Simulation summary

## monoclinic (P21/c) HfO2 with La on 3.12% of the cation sites, Gd on 3.12% of the cation sites and compensating vacancies on 1.56% of the O sites, stress-free, one quasi-random Hf30LaGdO63 cell
DFT-r2SCAN results
remark: not checked against measurements
short lattice constant of the pseudocubic cell: 5.138 Å
intermediate pseudocubic lattice constant: 5.213 Å
maximum pseudocubic lattice parameter: 5.316 Å

## t-phase ZrO2 (P42/nmc) with 6.25% Pb (cation-site basis) and 3.12% compensating O vacancies (O-site basis), zero external stress, random alloy modelled by one Zr30Pb2O62 SQS
r²SCAN+rVV10 results
remark: not checked against measurements
short lattice constant of the pseudocubic cell: 5.115 Å
intermediate pseudocubic lattice constant: 5.158 Å
maximum pseudocubic lattice parameter: 5.159 Å